DFT results

Q: What does r2SCAN give for an O atom (of a hydroxyl; neighbours Zn at 2.04 Å (which has 5 O), Ga at 2.17 Å (6 O), In at 2.32 Å (6 O); H at 0.986 Å; 0.99 Å from the defect) at interstitial H (charge +1; as a hydroxyl; nearest metals Zn at 2.2 Å, In at 2.6 Å, Ga at 2.7 Å, In at 2.8 Å and Ga at 2.9 Å) in InGaZnO4 in the amorphous phase (remark: not checked against measurements; a learned potential made the glass; without the cell's charged background, about 0.2 eV higher per unit of positive charge; with the core hole its sign may differ)?
A: The initial-state O 1s binding-energy shift (relative to its element's mean in the defect-free film) is 0.76 eV and the initial-state O 1s binding-energy shift (relative to the same atom without the defect) is 1.02 eV.

Task: estimate the r2SCAN result for an O atom (bonded to 2 Ga and 1 Zn; 2.92 Å from the defect) at an O vacancy (charge 0; the missing O was bonded to 2 In and 1 Ga; nearest metals Ga at 1.6 Å, In at 1.8 Å, In at 1.9 Å, In at 3.1 Å and Ga at 3.3 Å) in amorphous In-Ga-Zn oxide (In:Ga:Zn = 4:2:3) (remark: not checked against measurements; a learned potential made the glass; with the core hole its sign may differ).
Answer: initial-state O 1s binding-energy shift (relative to its element's mean in the defect-free film) -0.12 eV and initial-state O 1s binding-energy shift (relative to the same atom without the defect) 0.00 eV

Task: estimate the r2SCAN result for an O atom (bonded to 3 In; 3.77 Å from the defect) at an O vacancy (charge 0; the missing O was bonded to 2 In and 1 Zn; nearest metals Zn at 1.7 Å, In at 1.7 Å, In at 2.1 Å, In at 3.2 Å and In at 3.4 Å) in amorphous In-Zn-O with In:Zn = 1:1 (remark: not checked against measurements; a learned potential made the glass; with the core hole its sign may differ).
Answer: initial-state O 1s binding-energy shift (relative to its element's mean in the defect-free film) -0.26 eV and initial-state O 1s binding-energy shift (relative to the same atom without the defect) -0.08 eV

Q: What does r2SCAN give for an O atom (bonded to 3 In and 1 Ga; 2.87 Å from the defect) at an O vacancy (charge +2; the missing O was bonded to 4 In; nearest metals In at 2.4 Å, Ga at 2.4 Å, In at 2.6 Å, In at 2.7 Å and In at 2.7 Å) in In-Ga-Zn oxide (amorphous, 3:1:1 metal atomic ratio) (remark: not checked against measurements; a learned potential made the glass; the structure isn't a minimum in HSE06; without the cell's charged background, about 0.2 eV higher per unit of positive charge; with the core hole its sign may differ)?
A: The initial-state O 1s binding-energy shift (relative to its element's mean in the defect-free film) is 0.26 eV and the initial-state O 1s binding-energy shift (relative to the same atom without the defect) is 0.23 eV.

Task: estimate the r2SCAN result for an O atom (bonded to 2 In and 2 Zn; 2.77 Å from the defect) at an O vacancy (charge +2; the missing O was bonded to 3 In and 1 Ga; nearest metals In at 2.3 Å, In at 2.3 Å, Ga at 2.5 Å, In at 2.6 Å and In at 3.4 Å) in In-Ga-Zn oxide (amorphous, 5:1:3 metal atomic ratio) (remark: not checked against measurements; a learned potential made the glass; without the cell's charged background, about 0.2 eV higher per unit of positive charge; with the core hole its sign may differ).
Answer: initial-state O 1s binding-energy shift (relative to its element's mean in the defect-free film) 0.29 eV and initial-state O 1s binding-energy shift (relative to the same atom without the defect) 0.28 eV

Task: estimate the r2SCAN result for an O atom (bonded to 2 In and 1 Zn; 3.60 Å from the defect) at an O vacancy (charge +2; the missing O was bonded to 3 In and 1 Zn; nearest metals In at 2.1 Å, In at 2.2 Å, Zn at 2.3 Å, In at 2.7 Å and Zn at 3.2 Å) in amorphous In-Zn oxide (In:Zn = 2:1) (remark: not checked against measurements; a learned potential made the glass; includes a lasting rearrangement of the glass; without the cell's charged background, about 0.2 eV higher per unit of positive charge; with the core hole its sign may differ).
Answer: initial-state O 1s binding-energy shift (relative to its element's mean in the defect-free film) 0.31 eV and initial-state O 1s binding-energy shift (relative to the same atom without the defect) 0.20 eV

Q: What does r2SCAN give for an O atom (bonded to 4 Zn; 3.80 Å from the defect) at interstitial H (charge +1; as a hydroxyl; nearest metals Zn at 2.4 Å, Zn at 2.5 Å, Zn at 2.5 Å, Zn at 2.6 Å and Ga at 2.8 Å) in In-Ga-Zn oxide (amorphous, 1:3:6 metal atomic ratio) (remark: not checked against measurements; a learned potential made the glass; without the cell's charged background, about 0.2 eV higher per unit of positive charge; with the core hole its sign may differ)?
A: The initial-state O 1s binding-energy shift (relative to its element's mean in the defect-free film) is -0.33 eV and the initial-state O 1s binding-energy shift (relative to the same atom without the defect) is 0.08 eV.

Q: What does r2SCAN give for an O atom (bonded to 4 In; 2.94 Å from the defect) at an O vacancy (charge 0; the missing O was bonded to 2 In and 2 Ga; nearest metals Ga at 1.8 Å, In at 1.9 Å, Ga at 2.2 Å, In at 2.7 Å and Ga at 3.3 Å) in amorphous In-Ga-O with In:Ga = 3:1 (remark: not checked against measurements; a learned potential made the glass; it may ionize in a larger cell; with the core hole its sign may differ)?
A: The initial-state O 1s binding-energy shift (relative to its element's mean in the defect-free film) is 0.10 eV and the initial-state O 1s binding-energy shift (relative to the same atom without the defect) is -0.09 eV.

Q: What does r2SCAN give for an O atom (bonded to 2 In and 2 Zn; 2.45 Å from the defect) at an O vacancy holding one H (charge -1; as H on metal; the missing O was bonded to 1 In and 3 Zn; nearest metals In at 1.4 Å, Zn at 1.8 Å, Zn at 2.1 Å, Zn at 2.7 Å and Zn at 3.3 Å) in amorphous In-Zn oxide (In:Zn = 1:3) (remark: not checked against measurements; a learned potential made the glass; it may ionize in a larger cell; metals trap two of the electrons, and in HSE06 such forms are almost never as stable as charge +1; without the cell's charged background, about 0.2 eV higher per unit of positive charge; with the core hole its sign may differ)?
A: The initial-state O 1s binding-energy shift (relative to its element's mean in the defect-free film) is -0.03 eV and the initial-state O 1s binding-energy shift (relative to the same atom without the defect) is -0.40 eV.

Q: What does r2SCAN give for an O atom (bonded to 2 Ga and 1 Zn; 2.86 Å from the defect) at an O vacancy holding two H (charge 0; as two H on metals; the missing O was bonded to 3 Ga; nearest metals Ga at 1.6 Å, Ga at 2.2 Å, Ga at 3.1 Å, Zn at 3.2 Å and Ga at 3.3 Å) in amorphous Ga-Zn-O with Ga:Zn = 2:1 (remark: not checked against measurements; a learned potential made the glass; with the core hole its sign may differ)?
A: The initial-state O 1s binding-energy shift (relative to its element's mean in the defect-free film) is -0.01 eV and the initial-state O 1s binding-energy shift (relative to the same atom without the defect) is -0.06 eV.

Q: What does r2SCAN give for an O atom (bonded to 4 In; 3.35 Å from the defect) at interstitial H (charge -1; as a hydroxyl; nearest metals In at 2.9 Å, In at 2.9 Å, In at 2.9 Å, In at 3.0 Å and In at 3.0 Å) in In2O3 in the amorphous phase (remark: not checked against measurements; a learned potential made the glass; it may ionize in a larger cell; metals trap two of the electrons, and in HSE06 such forms are almost never as stable as charge +1; includes a lasting rearrangement of the glass; without the cell's charged background, about 0.2 eV higher per unit of positive charge; with the core hole its sign may differ)?
A: The initial-state O 1s binding-energy shift (relative to its element's mean in the defect-free film) is 0.18 eV and the initial-state O 1s binding-energy shift (relative to the same atom without the defect) is -0.13 eV.

Task: estimate the PBEsol on HSE06 geometries result for the model's only O atom bonded to three Ga and one Zn in the amorphous InGaZnO4 in a stack of amorphous SiO2/amorphous InGaZnO4 heterostructure (remark: atoms' shifts narrowly missed their lab check; one small model of the interface).
Answer: initial-state O 1s binding-energy shift (relative to the mean line inside the amorphous InGaZnO4) 0.08 eV

Task: estimate the r2SCAN result for an O atom (bonded to 2 In and 2 Zn; 2.85 Å from the defect) at an O vacancy holding one H (charge -1; as H on metal; the missing O was bonded to 3 In and 1 Zn; nearest metals Ga at 1.7 Å, In at 1.7 Å, In at 2.5 Å, In at 2.9 Å and Zn at 3.2 Å) in In-Ga-Zn oxide (amorphous, 4:1:1 metal atomic ratio) (remark: not checked against measurements; a learned potential made the glass; metals trap two of the electrons, and in HSE06 such forms are almost never as stable as charge +1; without the cell's charged background, about 0.2 eV higher per unit of positive charge; with the core hole its sign may differ).
Answer: initial-state O 1s binding-energy shift (relative to its element's mean in the defect-free film) -0.24 eV and initial-state O 1s binding-energy shift (relative to the same atom without the defect) -0.07 eV

Task: estimate the r2SCAN result for an O atom (bonded to 3 In and 1 Zn; 3.36 Å from the defect) at an O vacancy (charge +2; the missing O was bonded to 3 In and 1 Zn; nearest metals In at 2.4 Å, Zn at 2.5 Å, In at 2.6 Å, In at 2.6 Å and In at 3.4 Å) in In-Ga-Zn oxide (amorphous, 2:1:1 metal atomic ratio) (remark: not checked against measurements; a learned potential made the glass; without the cell's charged background, about 0.2 eV higher per unit of positive charge; with the core hole its sign may differ).
Answer: initial-state O 1s binding-energy shift (relative to its element's mean in the defect-free film) -0.18 eV and initial-state O 1s binding-energy shift (relative to the same atom without the defect) -0.15 eV

Task: estimate the r2SCAN result for an O atom (bonded to 1 In and 2 Ga; 3.01 Å from the defect) at an O vacancy (charge +2; the missing O was bonded to 1 In and 2 Ga; nearest metals In at 2.1 Å, Ga at 2.3 Å, Ga at 2.5 Å, Ga at 2.6 Å and Ga at 3.5 Å) in amorphous In-Ga-Zn oxide (In:Ga:Zn = 2:3:1) (remark: not checked against measurements; a learned potential made the glass; without the cell's charged background, about 0.2 eV higher per unit of positive charge; with the core hole its sign may differ).
Answer: initial-state O 1s binding-energy shift (relative to its element's mean in the defect-free film) 0.22 eV and initial-state O 1s binding-energy shift (relative to the same atom without the defect) 0.16 eV

Task: estimate the r2SCAN result for an O atom (bonded to 1 In and 2 Ga; 3.62 Å from the defect) at an O vacancy holding one H (charge -1; as H on metal; the missing O was bonded to 1 Ga and 3 Zn; nearest metals Zn at 1.7 Å, Zn at 1.8 Å, Zn at 2.3 Å, Ga at 2.8 Å and In at 3.5 Å) in In-Ga-Zn oxide (amorphous, 1:2:1 metal atomic ratio) (remark: not checked against measurements; a learned potential made the glass; metals trap two of the electrons, and in HSE06 such forms are almost never as stable as charge +1; without the cell's charged background, about 0.2 eV higher per unit of positive charge; with the core hole its sign may differ).
Answer: initial-state O 1s binding-energy shift (relative to its element's mean in the defect-free film) -0.39 eV and initial-state O 1s binding-energy shift (relative to the same atom without the defect) -0.10 eV

Task: estimate the r2SCAN result for an O atom (bonded to 3 In; 3.31 Å from the defect) at an O vacancy holding one H (charge -1; as H on metal; the missing O was bonded to 3 In; nearest metals In at 2.1 Å, In at 2.1 Å, In at 3.1 Å, In at 3.6 Å and Ga at 3.7 Å) in In-Ga-Zn oxide (amorphous, 10:1:1 metal atomic ratio) (remark: not checked against measurements; a learned potential made the glass; it may ionize in a larger cell; metals trap two of the electrons, and in HSE06 such forms are almost never as stable as charge +1; includes a lasting rearrangement of the glass; without the cell's charged background, about 0.2 eV higher per unit of positive charge; with the core hole its sign may differ).
Answer: initial-state O 1s binding-energy shift (relative to its element's mean in the defect-free film) -0.04 eV and initial-state O 1s binding-energy shift (relative to the same atom without the defect) -0.04 eV

Task: estimate the r2SCAN result for an O atom (bonded to 2 Ga and 1 Zn; 3.38 Å from the defect) at interstitial H (charge -1; as a hydroxyl; nearest metals Ga at 2.5 Å, Zn at 2.5 Å, Ga at 2.6 Å, In at 3.0 Å and Zn at 3.4 Å) in In-Ga-Zn oxide (amorphous, 1:3:2 metal atomic ratio) (remark: not checked against measurements; a learned potential made the glass; metals trap two of the electrons, and in HSE06 such forms are almost never as stable as charge +1; without the cell's charged background, about 0.2 eV higher per unit of positive charge; with the core hole its sign may differ).
Answer: initial-state O 1s binding-energy shift (relative to its element's mean in the defect-free film) -0.20 eV and initial-state O 1s binding-energy shift (relative to the same atom without the defect) -0.37 eV

Task: estimate the r2SCAN result for an O atom (bonded to 3 In and 1 Ga; 2.68 Å from the defect) at interstitial H (charge -1; as H on metal; nearest metals Ga at 1.8 Å, In at 2.0 Å, In at 2.7 Å, In at 3.0 Å and Ga at 3.0 Å) in In-Ga-Zn oxide (amorphous, 2:2:1 metal atomic ratio) (remark: not checked against measurements; a learned potential made the glass; usually not the lowest form at this charge; without the cell's charged background, about 0.2 eV higher per unit of positive charge; with the core hole its sign may differ).
Answer: initial-state O 1s binding-energy shift (relative to its element's mean in the defect-free film) 0.02 eV and initial-state O 1s binding-energy shift (relative to the same atom without the defect) -0.02 eV